With HSE06 ΔSCF on r²SCAN+rVV10 geometries, we obtain for a C atom (in C4F5; bonded to F and 2 C, and to O of the surface) of reacted hexafluorobutadiene (split into F (on Ga) and C4F5 (on Ga and O)) on bare β-Ga2O3(010) (coverage 0.73 per nm²) (remark: not checked against measurements; the surface is metastable, as it has a lower form; other products may be lower) a carbon 1s core-level binding-energy shift relative to carbon bonded to 2 carbon and F in gaseous C₄F₆ of 0.11 eV. Calculations on a C atom (bonded to H, 2 C and Ru; one of 7 alike) of intact adsorbed Ru(EtCp)2 on O-covered Ir(111) (0.25 ML, fcc sites, 2×2) (adsorption density 0.98 nm⁻²) with PBEsol ΔSCF on r²SCAN+rVV10 geometries (remark: not checked against measurements; partly dissociated, with a bond stretched by over 18%; the hole is probably overscreened in this small cell) yield a core-level C 1s binding-energy shift (relative to C bonded to H, 2 C and Ru in gaseous Ru(EtCp)2, a mean over 7 such atoms, after adding the adsorbate-free surface's work function) of 0.87 eV. Calculations on a C atom (bonded to O and 2 C) of intact adsorbed hexafluoroacetylacetone (enol) on uncovered (111) face of In₂O₃ in its bixbyite form (adsorption density 0.56 nm⁻²) with PBEsol ΔSCF on r²SCAN+rVV10 geometries (remark: not checked against measurements) yield a C 1s core-electron binding energy (CEBE) shift relative to C attached to O and 2 C in hexafluoroacetylacetone vapor, with heavy neighbors 1.31, 1.36 and 1.52 Å away of -2.54 eV. With r²SCAN ΔSCF on r²SCAN+rVV10 geometries, we obtain for a C atom (bonded to H, 2 C and Mg; one of 2 alike) of intact adsorbed MgCp2 on bare anatase TiO2(101) (coverage 0.86 per nm²) (remark: not checked against measurements; partly dissociated, with a bond stretched by over 18%) a C 1s binding energy shift relative to C bonded to H, 2 C and Mg in gas-phase MgCp2 of -1.16 eV, an initial-state component of the C 1s core-level binding energy shift, referenced to C bonded to H, 2 C and Mg in isolated gas-phase MgCp2 of 0.31 eV and a final-state (screening) contribution to the C 1s binding-energy shift relative to C bonded to H, 2 C and Mg in gaseous MgCp2 of -1.47 eV. Calculations on a C atom (in C4H12NO3Si; bonded to 3 H and N; one of 2 alike) of the adsorbed product of the step O-SiMe2(NMe2)* + O3 → O-SiMe(NMe2)(OOOMe)* (earlier: SiMe2(NMe2)2 binds at O-H and loses NMe2 as HNMe2) on hydroxylated α-cristobalite SiO₂(101) (single silanols, 4.9 OH/nm²) (adsorption density 0.61 nm⁻²) with PBEsol ΔSCF on r²SCAN+rVV10 geometries (remark: not checked against measurements; the product may have lower forms) yield a C 1s binding energy shift relative to C bonded to 3 H and one N in gas-phase SiMe2(NMe2)2 of 0.01 eV. With RPBE ΔSCF on r²SCAN+rVV10 geometries, we obtain for a C atom (in C2H6N; bonded to 3 H and N; one of 2 alike) of the adsorbed product of the step Ta(NMe2)5 → Ta(NMe2)4* + NMe2* on clean (111) surface of copper (adsorption density 1.14 nm⁻²) (remark: not checked against measurements; the product may have lower forms; the hole is probably overscreened in this small cell) a C 1s XPS chemical shift vs. C bonded to 3 H and N in gas-phase Ta[N(CH3)2]5 (adsorbate-free surface work function added) of -0.67 eV. With RPBE ΔSCF on r²SCAN+rVV10 geometries, we obtain for a C atom (bonded to H and 2 C; one of 5 alike) of intact adsorbed aniline on bare C54-TiSi2(001) (coverage 0.64 per nm²) (remark: not checked against measurements; the thin slab distorts; the surface is metastable, as it has a lower form; a bond of the surface opens) a core-level C 1s binding-energy shift (relative to C bonded to H and 2 C in gaseous aniline, a mean over 5 such atoms, after adding the adsorbate-free surface's work function) of -1.49 eV. Calculations on a C atom (in C4H15HfN4; bonded to 3 H and N; one of 4 alike) of the adsorbed product of the step N-Hf(NMe2)3* + N2H4 → N-Hf(NMe2)2(NHNH2)* + HNMe2 (earlier: Hf(NMe2)4 binds at N-H and loses NMe2 as HNMe2) on β-Si₃N₄(0001) surface with 6.0 NH₂ and 6.0 NH groups per nm² (adsorption density 0.67 nm⁻²) with HSE06 ΔSCF on r²SCAN+rVV10 geometries (remark: not checked against measurements; the product may have lower forms) yield a carbon 1s core-electron binding-energy shift relative to C bonded to 3 H and N in gaseous Hf(NMe2)4, averaged over 8 such atoms of -1.71 eV. With PBEsol ΔSCF on r²SCAN+rVV10 geometries, we obtain for a C atom (bonded to O, and to O and Hf of the surface) of intact adsorbed CO on clean monoclinic HfO₂(001) slab (adsorption density 0.95 nm⁻²) (remark: not checked against measurements; the surface is metastable, as it has a lower form; a bond of the surface opens; less sure, as electrons probably drifted into a level that the hole pulls down) a C 1s binding energy minus that of C bonded to O in gaseous CO of -3.27 eV. Calculations on a C atom (bonded to H and 2 C; one of 3 alike) of intact adsorbed pyridine on hydroxylated (0001) slab of wurtzite ZnO (bridging OH: 5.6 nm⁻²) (adsorption density 0.92 nm⁻²) with HSE06 ΔSCF on r²SCAN+rVV10 geometries (remark: not checked against measurements; the slab has an unscreened polarization field; a bond of the surface opens; less sure, as electrons probably drifted into a level that the hole pulls down) yield a C 1s core-electron binding-energy shift relative to C bonded to H and 2 C in pyridine vapor, mean over 3 such atoms of -1.18 eV. Calculations on a C atom (bonded to 3 H and N; one of 2 alike) of intact adsorbed SiMe3(NMe2) on bare GaN(10-10) (coverage 1.01 per nm²) with r²SCAN ΔSCF on r²SCAN+rVV10 geometries (remark: not checked against measurements; at best metastable, as a reacted form is lower) yield a C 1s BE shift referenced to C attached to 3 H and one N in TMSDMA vapor of -0.20 eV, an initial-state term of the carbon 1s core-level shift (CLS), taking carbon bonded to 3 H and N in an isolated (CH₃)₃SiN(CH₃)₂ molecule as zero of 1.35 eV and an electronic relaxation component of the C 1s core-electron binding energy (CEBE) shift from C coordinated by 3 H and one N in gas-phase N,N-dimethyltrimethylsilylamine of -1.55 eV. With RPBE ΔSCF on r²SCAN+rVV10 geometries, we obtain for a C atom (in C8H13Pt; bonded to H and 2 C) of reacted Pt(MeCp)Me3 (split into C8H13Pt (on W) and CH3 (on W)) on clean (110) surface of tungsten (adsorption density 0.88 nm⁻²) (remark: not checked against measurements; other products may be lower) a core-level C 1s binding-energy shift (relative to C bonded to H, 2 C and Pt in gaseous Pt(MeCp)Me3, a mean over 2 such atoms, after adding the adsorbate-free surface's work function) of -1.88 eV. Calculations on a C atom (bonded to 2 H, C and Zn) of intact adsorbed ZnEt2 on bare, unpassivated amorphous Al₂O₃ (adsorption density 0.90 nm⁻²) with PBEsol ΔSCF on r²SCAN+rVV10 geometries (remark: not checked against measurements; one small patch, and a learned potential made the glass; at best metastable, as a reacted form is lower; a bond of the surface opens) yield a core-level binding-energy shift of C 1s with respect to C bonded to 2 H, C and Zn in ZnEt2 vapor of -0.52 eV. Calculations on a C atom (bonded to 4 Si at 1.85 to 1.94 Å; 3.1 Å from the defect's centre; 3.8 Å into the 4H-SiC from the interface) at a C vacancy (charge +2; 6.9 Å into the 4H-SiC from the interface) in a stack of heterostructure of SiO₂ on 4H-SiC with (112̄0) substrate orientation with HSE06 ΔSCF (remark: atoms' shifts narrowly missed their lab check; one small model of the interface) yield a C 1s BE shift (reference: mean peak position inside defect-free 4H-SiC) of 1.05 eV. Calculations on a C atom (in C5H16NSi2; bonded to 3 H and Si; one of 5 alike) of reacted SiMe3(NHSiMe3) (split into C5H16NSi2 (on Pt) and CH3 (on Pt)) on clean (111) surface of platinum (adsorption density 0.94 nm⁻²) with r²SCAN ΔSCF on r²SCAN+rVV10 geometries (remark: not checked against measurements; other products may be lower) yield a core-level C 1s binding-energy shift (relative to C bonded to 3 H and Si in gaseous SiMe3(NHSiMe3), after adding the adsorbate-free surface's work function) of -0.24 eV, an initial-state part of the C 1s shift (relative to C bonded to 3 H and Si in gaseous SiMe3(NHSiMe3), after adding the adsorbate-free surface's work function) of 1.71 eV and a final-state (screening) part of the C 1s shift (relative to C bonded to 3 H and Si in gaseous SiMe3(NHSiMe3), after adding the adsorbate-free surface's work function) of -1.95 eV. Calculations on the complex formed by a Ti-on-Si substitution and O at an interstitial site in 4H-SiC (P6₃mc) (4H polytype, charge 0, on the C site with 4 Si at 1.88 to 1.90 Å and the Si site with 4 C at 1.88 to 1.89 Å, atom: C with 1 O at 1.41 Å, 2 Si at 1.81 Å and 1 Ti at 2.04 Å, 1.4 Å from the defect) with r²SCAN ΔSCF (remark: such values missed their lab check) yield a carbon 1s core-electron binding energy minus its value at the same site in the defect-free lattice of 0.67 eV, a C 1s core-level shift with respect to the site-averaged pristine bulk value of 0.65 eV, an initial-state contribution to the C 1s core-level shift relative to the same site in the perfect crystal of 0.63 eV and a final-state term of the C 1s CLS (referenced to the equivalent site in the defect-free bulk) of 0.04 eV.